When ScY6Li [P-6m2] is calculated with DFT-PBE, the bulk elastic modulus is 38 GPa.

We ran DFT-PBEsol on HfSn3S8 [R-3m] and found that its V/N is 23.0 Å3/atom.

When Mn3NiN [P-4m2] is calculated with SevenNet-l3i5 (machine-learned potential) (remark: doubtful), the polycrystalline shear modulus in the Voigt-Reuss-Hill approximation is 37.94 GPa, the E_Hill is 104.4 GPa, the Poisson's ratio (Hill) is 0.376, the speed of sound (longitudinal, polycrystalline) is 5.236 km s⁻¹, the speed of sound (shear waves, polycrystal) is 2.331 km s⁻¹ and the Debye temperature from elastic wave velocities is 349.0 K.

We ran DFT-PBE on La2ScAlO6 [Fm-3m] and found that its CBM effective mass is 0.65 m₀.

When L12 TiZn3 (on the lattice of VZn3) is calculated with DFT-PBE, the magnetic moment is 0.00 μB/atom.

We ran DFT-PBE on rock-salt ScN [Fm-3m] and found that its electronic density of states near the Fermi level (within about 0.2 eV) is 0.022 states/eV per atom, its polycrystalline shear modulus in the Voigt-Reuss-Hill approximation is 155.0 GPa, its E_Hill is 369.3 GPa, its C11 is 383.3 GPa, its C12 is 107.3 GPa and its C44 is 167.6 GPa.

When orthorhombic NiSi [Pnma] (-2.4% biaxial strain in the (010) plane, other dimensions held) is calculated with DFT-PBE, the electronic density of states near the Fermi level (within about 0.2 eV) is 0.233 states/eV per atom.

When ordered Hf0.5Ti0.5N [P4/mmm] (-1% biaxial strain in the (001) plane) is calculated with PW91, the electronic density of states near the Fermi level (within about 0.2 eV) is 0.397 states/eV per atom and the avg. Fermi velocity v_F is 7.407 10⁵ m/s.

We ran hybrid DFT (HSE06) on a sheet of InCr3O4Cl4 (+1.5% biaxial strain in its plane) (remark: doubtful) and found that its ionization potential is 7.62 eV.

We ran GFN1-xTB (tight binding) on ordered W0.25Mo0.75S2 [Pmm2] (-0.75% biaxial strain in the (010) plane) (remark: doubtful: it relaxed to a cell whose proportions differ from the given one's by over 8%) and found that its calculated direct band gap is 1.339 eV.

We ran DFT-PBEsol on PC2N [P2221] and found that its ρ is 3.811 g/cm³, its avg. NN distance r_NN is 1.624 Å, its unit-cell edge length a is 3.757 Å, its b lattice parameter is 4.611 Å, its c is 3.472 Å and its avg. NN distance at the P site (4 neighbors) is 1.941 Å.

We ran DFT-PBEsol on Sb2GaAlN4 [P3m1] and found that its ρ is 5.750 g/cm³, its avg. NN distance r_NN is 2.021 Å, its unit-cell edge length a is 3.206 Å, its c is 25.70 Å and its avg. NN distance at the Sb site (4 neighbors) is 2.329 Å.

When La2ScFeO6 [P4/mmm] is calculated with DFT-PBEsol (remark: doubtful: it includes the strain energy of another functional's geometry), the formation energy is -3.05 eV per atom.

When γ-TeO2 (+2% biaxial strain in the (100) plane) is calculated with PBE0@PBE, the calculated VBM–CBM gap is 4.73 eV. In the lab, unstrained TeO2 (α, P41212) shows an optical gap of 3.75 eV.

We ran DFT-PBEsol on Ta2Nb2CN3 [I4/mmm] (at 7.5 GPa) and found that its electronic density of states near the Fermi level (within about 0.2 eV) is 0.433 states/eV per atom.

We ran SevenNet-l3i5 (machine-learned potential) on ordered MgSn0.5Si0.5N2 [I-4] (-2% biaxial strain in the (001) plane) and found that its strain energy is 5.322 meV atom⁻¹ and its average in-plane normal stress (+ tensile, − compressive) is -3.495 GPa.

We ran PBE0 on TiSiO4 [P2] (+0.75% uniaxial strain along [010]) and found that its calculated direct band gap is 6.492 eV.

When Y2MnCoPb2 [P-4m2] is calculated with LDA (VWN), the calculated VBM–CBM gap is 0.00 eV.

We ran DFT-PBEsol on HfSnO4 [I41/amd] and found that its lowest optical-branch frequency at the BZ center (negative for an imaginary mode) is 54.10 cm^-1, its orientationally averaged electronic relative permittivity ε_r,∞ is 4.937, its direction-averaged n(0) is 2.222 and its refractive index difference n_e − n_o is 0.243.

When ordered Ni3Ge0.5Si0.5 [P4/mmm] (-2% uniaxial strain along [001]) is calculated with DFT (r2SCAN) (remark: doubtful), the electronic density of states near the Fermi level (within about 0.2 eV) is 0.486 states/eV per atom.

We ran DFT (LDA) on a sheet of ordered Hf0.5Zr0.5Se2 and found that its ionization potential is 5.61 eV.

We ran AM05 on Ba [Im-3m] and found that its electronic density of states near the Fermi level (within about 0.2 eV) is 1.241 states/eV per atom, its avg. Fermi velocity v_F is 3.660 10⁵ m/s, its intraband plasma frequency ω_p (isotropic average) is 3.051 eV and its directionally averaged resistivity–mean free path product is 22.55 10⁻¹⁶ Ω m².

When a sheet of Bi2Se2Te (+0.8% biaxial strain in its plane) is calculated with DFT (LDA), the lowest optical-branch frequency at the BZ center (negative for an imaginary mode) is 43.39 cm^-1.

When MgCdZnO3 [P3m1] (+0.5% biaxial strain in the (0001) plane) is calculated with DFT-PBEsol, the lowest optical-branch frequency at the BZ center (negative for an imaginary mode) is 32.41 cm^-1.